* amorphous SiO₂ surface with 4.1 F atoms per nm², reaction Mo(PhEt)2 → Mo(PhEt)* + PhEt (Mo(PhEt)2 = bis(ethylbenzene)molybdenum), 1.45 nm² supercell: r2SCAN+rVV10 (remark: this method missed its lab check on barriers; a lower path may exist; a structure isn't fully relaxed; one patch of a glass that a learned potential made; the products lie above the transition state; the slab has a lower form) ΔE‡ relative to the separated reactants 1.31 eV
* clean Cu(100), reaction Hf(NMe2)4 → Hf(NMe2)3* + NMe2* (Hf(NMe2)4 = tetrakis(dimethylamido)hafnium) at a full inhibitor layer of aniline (bound by aniline → C6H6N* + ½ H2; 3.9 per nm²), less one molecule per cell,, 1.01 nm² supercell: r2SCAN+rVV10 (remark: not checked against measurements) ΔE‡ relative to the separated reactants 0.43 eV, ΔE‡ (from the adsorbed state) 1.51 eV, ΔE, separated reactants → adsorbed products 0.10 eV
* clean W(110), reaction [C3H2N2]H* + HfCl4 → [C3H2N2]HfCl3* + HCl at a full inhibitor layer of imidazole (bound by imidazole → C3H3N2* + ½ H2; 6.1 per nm²), 1.48 nm² supercell: rev-vdW-DF2//r2SCAN+rVV10 (remark: not checked against measurements) ΔE‡ relative to the separated reactants 1.20 eV, ΔE‡ (from the adsorbed state) 2.11 eV, ΔE, separated reactants → adsorbed products 0.98 eV, reaction energy to the fully separated products, referenced to the separated reactants 1.22 eV
* clean Ru(0001), reaction CoCp2 → C10H9Co* + H* (by C-H scission; CoCp2 = bis(cyclopentadienyl)cobalt) at a full inhibitor layer of aniline (bound by aniline → C6H6N* + ½ H2; 1.9 per nm²), less one molecule per cell,, 1.57 nm² supercell: optB88-vdW//r2SCAN+rVV10 (remark: not checked against measurements) ΔE‡ relative to the separated reactants -1.00 eV, ΔE‡ (from the adsorbed state) 0.25 eV, change in transition-state energy due to the inhibitor (inhibited − uninhibited, most favorable site on each) 0.29 eV, ΔE, separated reactants → adsorbed products -1.92 eV
* amorphous HfO₂ with 6.7 OH per 100 Å² of surface, reaction O-H* + HfCp(OMe)3 → O-Hf(C5H5)(OMe)2* + MeOH (HfCp(OMe)3 = (cyclopentadienyl)trimethoxohafnium) at a full inhibitor layer of (dimethylamino)trimethylsilane (bound by SiMe3(NMe2) + H* → SiC3H9* + C2H7N; 2.5 per nm²), 1.19 nm² supercell: r2SCAN+rVV10 (remark: not checked against measurements; one patch of a glass that a learned potential made) ΔE‡ relative to the separated reactants 0.12 eV, ΔE‡ (from the adsorbed state) 1.02 eV, change in transition-state energy due to the inhibitor (inhibited − uninhibited, most favorable site on each) 2.12 eV, ΔE, separated reactants → adsorbed products -0.12 eV, reaction energy to the fully separated products, referenced to the separated reactants 0.00 eV
* bare TiN(100) surface, reaction [C6H13S]* + Mo(CO)6 → [C6H13S]Mo(CO)5* + CO at a full inhibitor layer of hexanethiol (bound by HexSH → C6H13S* + ½ H2; 5.6 per nm²), less one molecule per cell,, 1.78 nm² supercell: r2SCAN+rVV10 (remark: not checked against measurements; a higher saddle may lie on the way; from a constrained structure, not a true saddle) ΔE‡ relative to the separated reactants 2.29 eV, ΔE‡ (from the adsorbed state) 2.84 eV